DFT results

H-terminated Si(100)-(2×1) (one H per dimer atom), F atom (in FN; bonded to N) of reacted NF3 (split into FN (on Si) and 2 × F (on Si)), coverage 0.85 per nm² by PBEsol ΔSCF on r²SCAN+rVV10 geometries (remark: other products may be lower; less sure, as electrons probably drifted into a level that the hole pulls down) => F 1s core-level binding energy (CLBE, from the surface's pre-adsorption vacuum level, aligned to one measured peak) 689.69 eV
hydroxylated α-Al2O3(0001), with 15.3 bridging OH per nm², F atom (bonded to C; one of 3 alike) of intact adsorbed CF3COOH, coverage 0.73 per nm² by PBEsol ΔSCF on r²SCAN+rVV10 geometries (remark: its lab check passed, but had no case like this; partly dissociated, with a bond stretched by over 18%) => F 1s core-level binding energy (CLBE, from the surface's pre-adsorption vacuum level, aligned to one measured peak) 692.60 eV
(0001) surface of α-quartz (SiO2) with 9.7 geminal silanol groups per nm², F atom (bonded to O of the surface; accepting an H bond from O) of reacted F2 (split into FHO (with OH from the slab, with no bond to the surface) and F (on Si)), coverage 0.70 per nm² by PBEsol ΔSCF on r²SCAN+rVV10 geometries (remark: its lab check passed, but had no case like this; other products may be lower; less sure, as electrons probably drifted into a level that the hole pulls down) => F 1s core-level binding energy (CLBE, from the surface's pre-adsorption vacuum level, aligned to one measured peak) 692.74 eV
am-HfO2 with a surface OH concentration of 6.7 per nm², F atom (bonded to 2 Hf of the surface) of reacted ClF3 (split into ClF (with no bond to the surface) and 2 × F (on Hf)), coverage 0.84 per nm² by r²SCAN ΔSCF on r²SCAN+rVV10 geometries (remark: its lab check passed, but had no case like this; one small patch, and a learned potential made the glass; other products may be lower) => F 1s core-level binding energy (CLBE, from the surface's pre-adsorption vacuum level, aligned to one measured peak) 688.91 eV
Ru(0001), with a quarter layer of O in hcp hollows (2×2), F atom (bonded to Ru of the surface; one of 2 alike) of reacted F2 (split into 2 × F (on Ru)), coverage 0.99 per nm² by PBEsol ΔSCF on r²SCAN+rVV10 geometries (remark: its lab check passed, but had no case like this; other products may be lower) => Fermi-referenced F 1s XPS binding energy calibrated to a single measured peak 682.15 eV
am-InGaZnO4 with a surface OH concentration of 6.9 per nm², F atom (in F4HOW; bonded to W; accepting an H bond from O; one of 4 alike) of the adsorbed product of the step O-WF5* + H2O → O-WF4(OH)* + HF (earlier: WF6 binds at O-H and loses F as HF), coverage 0.86 per nm² by PBEsol ΔSCF on r²SCAN+rVV10 geometries (remark: its lab check passed, but had no case like this; one small patch, and a learned potential made the glass; the surface is metastable, as it has a lower form; the product may have lower forms) => F 1s core-level binding energy (CLBE, from the surface's pre-adsorption vacuum level, aligned to one measured peak) 689.83 eV
NH2/NH-terminated β-Si3N4(0001) with 6.0 NH2 nm⁻² and 6.0 NH nm⁻², F atom (bonded to Si of the surface; accepting an H bond from N) of reacted F2 (split into FH2N (with NH2 from the slab, with no bond to the surface) and F (on Si)), coverage 0.67 per nm² by HSE06 ΔSCF on r²SCAN+rVV10 geometries (remark: its lab check passed, but had no case like this; other products may be lower) => F 1s core-level binding energy (CLBE, from the surface's pre-adsorption vacuum level, aligned to one measured peak) 689.82 eV
clean NiAl(110) surface, F atom (bonded to C; one of 2 alike) of intact adsorbed CF2, coverage 1.08 per nm² by PBEsol ΔSCF on r²SCAN+rVV10 geometries (remark: its lab check passed, but had no case like this; at best metastable, as a reacted form is lower) => Fermi-referenced F 1s XPS binding energy calibrated to a single measured peak 686.84 eV
adsorbate-free Ir(111), F atom (bonded to Mo; F-Mo 1.86 Å) of intact adsorbed MoF6, coverage 0.98 per nm² by PBEsol ΔSCF on r²SCAN+rVV10 geometries (remark: its lab check passed, but had no case like this; partly dissociated, with a bond stretched by over 18%; a charge-transfer final state, so the main line may lie higher) => Fermi-referenced F 1s XPS binding energy calibrated to a single measured peak 683.00 eV
CoSi2(111) without adsorbates, its outer trilayer consisting of one Co plane between two Si planes, F atom (bonded to C; F-C 1.37 Å; one of 4 alike) of intact adsorbed hexafluorobutadiene, coverage 0.91 per nm² by r²SCAN ΔSCF on r²SCAN+rVV10 geometries (remark: its lab check passed, but had no case like this; at best metastable, as a reacted form is lower) => Fermi-referenced F 1s XPS binding energy calibrated to a single measured peak 685.86 eV
clean c-TaN(100) with a distorted structure, F atom (bonded to Ta of the surface; F-surface Ta 1.91 Å; one of 3 alike) of reacted hexafluorobutadiene (split into C4F2 (on N and Ta) and 4 × F (on Ta)), coverage 0.65 per nm² by r²SCAN ΔSCF on r²SCAN+rVV10 geometries (remark: its lab check passed, but had no case like this; the thin slab distorts; the surface is metastable, as it has a lower form; the slab is probably too thin, so it may be 0.4 eV off; other products may be lower) => Fermi-referenced F 1s XPS binding energy calibrated to a single measured peak 684.19 eV